Computed values

| formula | system | theory | remark | energy of the final state with respect to the neutral passivated site alone and a free H₂O molecule [eV] |
|---|---|---|---|---|
| near-interface Si dangling bond backed by three Si, HfO₂ on Si(001) | 0.7 Å into the Si from interface 2, the lower (001) face of Si against HfO2, total charge 0, reaction: Si-F + H2O → Si-OH + HF | r2SCAN | one path at one site in one model; an end point may not be fully relaxed; the path dips below its end; not checked against measurements | -0.47 |
| unsaturated Ge bond with Ge_2Si back-bonds near the SiO₂/Si₀.₂₅Ge₀.₇₅(001) interface, Si₀.₂₅Ge₀.₇₅ being strain-free | 0.5 Å into the Si0.25Ge0.75 from interface 2, total charge 0, reaction: Ge-H + H2O → Ge-OH + H2 | r²SCAN+rVV10 | one path at one site in one model; the products have a lower arrangement; not checked against measurements | 0.55 |